{"compound": "tetragonal Ti8CuAgZn2", "space_group": "#139", "method": "r2SCAN meta-GGA", "N(E) within ~0.4 eV of E_F [states/eV per atom]": 0.743, "Γ-point frequency of the computational cell's topmost phonon branch [cm⁻¹]": 294.0, "ΔH_mix relative to Ti4AgZn (P4/mmm) and Ti4CuZn (P4/mmm) [meV per atom]": 13.12}
{"compound": "trigonal VInSbF6", "space_group": "#143", "method": "HSE06 hybrid DFT", "remark": "doubtful: it relaxed to a cell whose proportions differ from the given one's by over 8%", "theoretical bandgap [eV]": 2.86}